Computed values

Q: What does transition-state theory on r2SCAN+rVV10 (no better than guessing on published processes) give for the initial uptake of HfCl4 after the inhibitor bis(dimethylamino)dimethylsilane (100 Pa; a layer with a one-molecule gap in each cell wherever it stays) on clean Cu(111) surface versus an a-SiO2 surface with 4.1 OH groups per nm² (precursor at 10 Pa) (remark: this method missed its lab check on sticking probabilities; first steps on ideal surfaces, not a film's selectivity; one patch of a glass that a learned potential made; the limits are for a further step that takes 1 s or no time; the slab has a lower form; this approach missed its lab check on selectivity; uptake on SiO2 may be too high)?
A: The lower limit of log10 of the uptake rate on Cu(111) over that on SiO2 (150 °C) is -2.9, the lower limit of log10 of the uptake rate on Cu(111) over that on SiO2 (250 °C) is -5.0, the lower limit of log10 of the uptake rate on Cu(111) over that on SiO2 (350 °C) is -6.1, the upper limit of log10 of the uptake rate on Cu(111) over that on SiO2 (150 °C) is 0.1, the upper limit of log10 of the uptake rate on Cu(111) over that on SiO2 (250 °C) is 0.5 and the upper limit of log10 of the uptake rate on Cu(111) over that on SiO2 (350 °C) is 1.1.